Relaxed structures from a DFT study of Mg on Hf's site next to Si on Hf's site in HfO2 (Pca21)

They can include metastable forms, forms that only their symmetry keeps from distorting, and reference structures, such as a clean host or a free molecule. Many lattices were held, and may come from another functional. Learned potentials proposed many of the starting structures, and made any amorphous part.

A supercell with the defect (30 Hf, 1 Mg, 64 O and 1 Si atoms, charge -2), relaxed in r2SCAN:
96
Lattice="10.4922 0 0 0 5.0301 10.1176 5.2461 -10.0602 0" pbc="T T T"
Hf 5.396 -8.885 0.03
Hf 13.282 -6.264 0.002
Hf 10.67 -3.895 0.005
Hf 2.728 -1.178 0.049
Hf 8.051 -1.215 0.029
Hf 5.443 -3.953 0.071
O 11.914 -5.231 1.236
O 6.617 -0.212 1.174
O 4.003 0.201 1.206
O 6.655 -5.264 1.291
O 4.026 -4.89 1.274
O 9.286 -4.871 1.26
O 1.393 -0.198 1.305
O 9.266 0.159 1.272
O 5.921 -7.907 1.845
O 11.169 -7.922 1.754
O 8.552 -7.2 1.818
O 13.812 -7.228 1.816
O 11.17 -2.86 1.799
O 3.317 -2.185 1.803
O 8.562 -2.168 1.847
O 5.918 -2.912 1.889
Hf 12.922 -3.858 2.528
Hf 10.314 -6.269 2.578
Hf 5.073 -6.216 2.57
Hf 7.696 -3.867 2.56
Hf 10.307 -1.171 2.579
Hf 5.066 -1.149 2.565
Hf 2.458 1.183 2.574
Hf 7.615 1.158 2.578
O 11.7 -5.197 3.741
O 6.543 -0.298 3.727
O 3.754 0.085 3.704
O 6.488 -5.229 3.817
O 3.836 -4.822 3.793
O 9.103 -4.831 3.763
O 1.177 -0.145 3.813
O 9.092 0.243 3.808
O 12.393 -7.855 4.328
O 12.388 -2.792 4.279
O 9.768 -7.168 4.36
O 15.063 -7.162 4.373
O 7.201 -2.881 4.39
O 4.553 -2.172 4.375
O 9.769 -2.117 4.389
O 1.954 2.181 4.417
Hf 13.263 -6.194 5.04
Hf 8.161 -6.155 5.127
Hf 5.443 -3.856 5.067
Hf 10.659 -3.857 5.078
Hf 2.797 -1.135 5.051
Hf 7.988 -1.099 5.073
Hf 10.67 1.198 5.075
Mg 5.442 1.392 5.307
O 12.026 -5.047 6.171
O 9.148 -4.619 6.236
O 14.574 -4.821 6.341
O 11.883 -0.175 6.326
O 9.265 0.246 6.331
O 3.985 0.266 6.325
O 6.639 -5.24 6.366
O 6.621 -0.039 6.354
O 5.97 -2.822 6.87
O 11.186 -2.822 6.88
O 3.331 -2.158 6.87
O 8.507 -2.071 6.945
O 0.773 2.197 6.904
O 8.574 2.875 6.874
O 3.518 3.015 7.127
O 5.91 2.413 7.258
Hf 12.939 -3.866 7.534
Hf 5.068 -1.107 7.529
Hf 15.567 -6.186 7.593
Hf 7.716 -3.86 7.566
Hf 10.295 -1.148 7.561
Hf 2.488 1.177 7.587
Hf 7.664 1.234 7.643
Si 4.956 3.548 8.07
O 11.512 -5.419 8.677
O 9.117 -5.048 8.754
O 11.738 -0.216 8.833
O 6.43 -5.216 8.886
O 14.265 -4.875 8.854
O 6.471 -0.244 8.878
O 3.857 0.181 8.872
O 9.095 0.199 8.855
O 12.401 -2.963 9.396
O 4.545 -2.186 9.384
O 9.781 -2.211 9.372
O 1.944 2.14 9.431
O 9.8 2.841 9.407
O 7.206 -2.929 9.467
O 4.571 2.823 9.533
O 7.216 2.071 9.564
Hf 10.638 -3.936 10.036
Hf 8.061 -1.197 10.115

A supercell with the defect (30 Hf, 1 Mg, 64 O and 1 Si atoms, charge -2), relaxed in HSE06:
96
Lattice="10.4922 0 0 0 5.0301 10.1176 5.2461 -10.0602 0" pbc="T T T"
Hf 5.4 -8.88 0.036
Hf 13.283 -6.27 0.009
Hf 8.062 -6.232 0.006
Hf 10.672 -3.896 0.012
Hf 8.061 -1.223 0.044
Hf 5.445 -3.947 0.081
Hf 2.728 -1.185 0.058
O 11.932 -5.218 1.235
O 6.635 -0.198 1.17
O 4.02 0.185 1.209
O 6.67 -5.252 1.295
O 4.043 -4.903 1.277
O 9.302 -4.885 1.263
O 1.41 -0.186 1.309
O 9.288 0.144 1.272
O 11.176 -7.912 1.748
O 5.929 -7.895 1.832
O 8.56 -7.213 1.81
O 13.82 -7.24 1.803
O 11.179 -2.848 1.785
O 3.326 -2.2 1.791
O 8.573 -2.18 1.842
O 5.928 -2.901 1.879
Hf 12.92 -3.855 2.535
Hf 10.312 -6.275 2.589
Hf 5.075 -6.219 2.575
Hf 7.693 -3.863 2.571
Hf 5.065 -1.153 2.575
Hf 10.311 -1.174 2.587
Hf 2.455 1.187 2.583
Hf 7.612 1.164 2.587
O 11.683 -5.183 3.741
O 6.536 -0.29 3.726
O 3.733 0.064 3.699
O 6.469 -5.214 3.819
O 3.822 -4.833 3.794
O 9.085 -4.845 3.768
O 1.162 -0.133 3.818
O 9.079 0.235 3.81
O 12.388 -7.837 4.314
O 12.378 -2.779 4.265
O 7.192 -7.869 4.404
O 9.758 -7.174 4.358
O 15.057 -7.172 4.36
O 7.193 -2.871 4.382
O 4.546 -2.182 4.365
O 9.761 -2.126 4.377
Hf 13.268 -6.194 5.045
Hf 8.162 -6.158 5.137
Hf 10.657 -3.851 5.086
Hf 5.443 -3.849 5.077
Hf 2.794 -1.139 5.058
Hf 7.987 -1.098 5.077
Hf 10.669 1.202 5.083
Mg 5.445 1.411 5.333
O 12.048 -5.024 6.16
O 9.16 -4.63 6.242
O 14.588 -4.831 6.346
O 11.893 -0.165 6.329
O 9.277 0.234 6.332
O 3.991 0.255 6.333
O 6.651 -5.228 6.371
O 6.634 -0.03 6.363
O 5.978 -2.811 6.861
O 11.195 -2.81 6.865
O 3.34 -2.168 6.859
O 8.517 -2.082 6.93
O 0.783 2.207 6.892
O 8.582 2.863 6.86
O 3.524 3.006 7.117
O 5.915 2.428 7.256
Hf 12.942 -3.861 7.538
Hf 5.069 -1.109 7.539
Hf 15.569 -6.19 7.6
Hf 7.72 -3.857 7.569
Hf 10.293 -1.153 7.567
Hf 2.488 1.174 7.595
Hf 7.664 1.241 7.656
Si 4.948 3.552 8.07
O 11.48 -5.404 8.667
O 9.094 -5.062 8.759
O 11.726 -0.208 8.834
O 6.415 -5.209 8.891
O 14.247 -4.892 8.854
O 6.459 -0.233 8.885
O 3.844 0.168 8.877
O 9.083 0.186 8.859
O 12.392 -2.954 9.384
O 4.536 -2.198 9.372
O 9.77 -2.226 9.359
O 1.936 2.148 9.418
O 9.794 2.826 9.393
O 7.198 -2.918 9.455
O 4.563 2.811 9.52
O 7.21 2.081 9.557
Hf 10.637 -3.937 10.042

A supercell with the defect (30 Hf, 1 Mg, 64 O and 1 Si atoms, charge -2), relaxed in PBEsol:
96
Lattice="10.4922 0 0 0 5.0301 10.1176 5.2461 -10.0602 0" pbc="T T T"
Hf 5.397 -8.886 0.027
Hf 13.284 -6.262 0.001
Hf 10.67 -3.896 0.002
Hf 2.728 -1.179 0.049
Hf 8.05 -1.211 0.025
Hf 5.444 -3.955 0.068
O 11.911 -5.232 1.24
O 6.615 -0.212 1.184
O 4.001 0.204 1.209
O 6.654 -5.266 1.295
O 4.023 -4.885 1.278
O 9.283 -4.869 1.264
O 1.391 -0.198 1.309
O 9.263 0.163 1.277
O 11.171 -7.922 1.749
O 5.921 -7.909 1.842
O 8.552 -7.199 1.812
O 13.815 -7.225 1.813
O 11.169 -2.861 1.796
O 3.315 -2.18 1.806
O 8.561 -2.165 1.845
O 5.916 -2.914 1.888
Hf 12.92 -3.858 2.526
Hf 10.313 -6.266 2.572
Hf 5.072 -6.215 2.567
Hf 7.694 -3.866 2.556
Hf 10.306 -1.171 2.577
Hf 5.065 -1.146 2.562
Hf 2.458 1.183 2.571
Hf 7.616 1.157 2.574
O 11.702 -5.197 3.746
O 6.543 -0.296 3.733
O 3.758 0.089 3.71
O 6.491 -5.232 3.821
O 3.838 -4.819 3.796
O 9.105 -4.826 3.767
O 1.18 -0.149 3.817
O 9.094 0.244 3.813
O 12.395 -7.852 4.318
O 12.386 -2.796 4.278
O 9.764 -7.165 4.35
O 15.064 -7.16 4.371
O 7.201 -2.881 4.387
O 4.552 -2.17 4.373
O 9.77 -2.116 4.388
O 1.952 2.179 4.414
Hf 13.264 -6.192 5.036
Hf 2.795 -1.136 5.048
Hf 8.159 -6.152 5.121
Hf 5.444 -3.856 5.063
Hf 10.66 -3.86 5.077
Hf 7.991 -1.099 5.072
Hf 10.671 1.197 5.072
Mg 5.437 1.385 5.294
O 12.021 -5.053 6.178
O 9.15 -4.627 6.245
O 14.57 -4.818 6.345
O 11.879 -0.178 6.329
O 9.262 0.248 6.335
O 3.981 0.26 6.328
O 6.635 -5.241 6.369
O 6.62 -0.044 6.361
O 5.97 -2.824 6.866
O 11.188 -2.825 6.879
O 3.332 -2.158 6.868
O 8.509 -2.073 6.94
O 0.772 2.195 6.902
O 8.575 2.877 6.871
O 3.51 3.008 7.117
O 5.913 2.41 7.261
Hf 12.94 -3.866 7.534
Hf 5.067 -1.108 7.529
Hf 15.565 -6.185 7.59
Hf 7.712 -3.86 7.563
Hf 10.293 -1.148 7.558
Hf 2.485 1.174 7.584
Hf 7.662 1.235 7.644
Si 4.95 3.558 8.067
O 11.53 -5.413 8.692
O 9.125 -5.051 8.753
O 11.739 -0.218 8.837
O 6.435 -5.22 8.889
O 14.274 -4.869 8.86
O 6.473 -0.248 8.883
O 3.858 0.182 8.876
O 9.096 0.2 8.859
O 12.404 -2.962 9.398
O 4.547 -2.183 9.382
O 9.78 -2.21 9.368
O 1.943 2.137 9.431
O 9.798 2.843 9.404
O 7.208 -2.933 9.463
O 4.567 2.823 9.54
O 7.215 2.069 9.565
Hf 10.642 -3.932 10.038
Hf 8.061 -1.196 10.112

A supercell with the defect (30 Hf, 1 Mg, 64 O and 1 Si atoms, charge -2), relaxed in RPBE:
96
Lattice="10.4922 0 0 0 5.0301 10.1176 5.2461 -10.0602 0" pbc="T T T"
Hf 5.395 -8.888 0.021
Hf 2.726 -1.171 0.037
Hf 8.041 -1.203 0.01
Hf 5.442 -3.958 0.054
O 11.889 -5.249 1.235
O 6.596 -0.231 1.186
O 3.981 0.223 1.204
O 6.633 -5.283 1.281
O 4.002 -4.865 1.267
O 9.262 -4.85 1.253
O 1.372 -0.211 1.297
O 9.24 0.183 1.267
O 11.156 -7.937 1.765
O 8.536 -7.179 1.829
O 13.796 -7.204 1.834
O 11.151 -2.879 1.821
O 3.294 -2.152 1.835
O 5.905 -7.927 1.869
O 5.897 -2.932 1.908
O 8.54 -2.145 1.865
Hf 7.694 -3.871 2.544
Hf 12.92 -3.859 2.521
Hf 10.313 -6.262 2.564
Hf 5.068 -6.212 2.563
Hf 10.299 -1.168 2.569
Hf 5.066 -1.146 2.552
Hf 2.464 1.182 2.565
Hf 7.62 1.159 2.566
O 11.718 -5.214 3.743
O 6.527 -0.279 3.744
O 3.804 0.137 3.726
O 6.51 -5.25 3.811
O 3.85 -4.807 3.789
O 9.123 -4.813 3.759
O 1.203 -0.165 3.805
O 9.103 0.252 3.8
O 12.403 -7.878 4.341
O 12.403 -2.816 4.308
O 9.785 -7.168 4.359
O 15.073 -7.145 4.394
O 7.21 -2.888 4.397
O 4.566 -2.152 4.393
O 9.786 -2.099 4.412
O 1.968 2.163 4.442
Hf 13.249 -6.197 5.035
Hf 2.802 -1.128 5.041
Hf 8.172 -6.16 5.119
Hf 5.443 -3.864 5.052
Hf 10.66 -3.863 5.074
Hf 7.988 -1.099 5.069
Hf 10.671 1.195 5.064
Mg 5.42 1.282 5.165
O 11.983 -5.089 6.194
O 9.142 -4.618 6.239
O 14.549 -4.804 6.332
O 11.867 -0.19 6.32
O 6.596 -0.058 6.339
O 3.976 0.276 6.313
O 9.243 0.266 6.323
O 6.624 -5.257 6.355
O 5.953 -2.845 6.885
O 11.169 -2.843 6.906
O 3.311 -2.141 6.889
O 0.756 2.179 6.924
O 8.559 2.894 6.896
O 8.489 -2.055 6.963
O 3.504 3.026 7.14
O 5.899 2.397 7.28
Hf 12.931 -3.874 7.526
Hf 5.065 -1.109 7.516
Hf 15.561 -6.182 7.581
Hf 7.71 -3.863 7.558
Hf 10.294 -1.139 7.55
Hf 2.492 1.181 7.574
Hf 7.643 1.235 7.623
Si 4.96 3.557 8.074
O 11.556 -5.429 8.698
O 9.153 -5.033 8.742
O 11.754 -0.228 8.827
O 9.108 0.22 8.844
O 6.452 -5.23 8.876
O 14.29 -4.85 8.85
O 6.485 -0.261 8.865
O 3.872 0.199 8.863
O 12.42 -2.978 9.418
O 4.562 -2.163 9.405
O 9.797 -2.188 9.387
O 9.815 2.869 9.43
O 7.224 -2.95 9.484
O 1.959 2.122 9.455
O 7.232 2.05 9.586
O 4.581 2.848 9.565
Hf 10.642 -3.929 10.032
Hf 8.06 -1.19 10.099
Hf 13.28 -1.225 10.109
Hf 10.666 1.138 10.111
